First-principles data

* AuGaTe2 (P1), ε_biax = -1% in the (001) plane: PET-OMat-S+D3(BJ) (machine-learned potential) (remark: without LO-TO splitting) highest optical phonon frequency at Γ 236 cm⁻¹
* NbRhCu4 (F-43m), at 6 GPa: PBEsol (remark: without LO-TO splitting) highest optical phonon frequency at Γ 416 cm⁻¹